Calculated properties

crystal, space group, system, theory, result
CaPd2Sn (100), Pna2_1, d_slab = 7.5 Å, DFT-PBEsol, work function φ 3.39 eV
EuPtGe, P2_13, -, HISS, net magnetization 2.34 μB per atom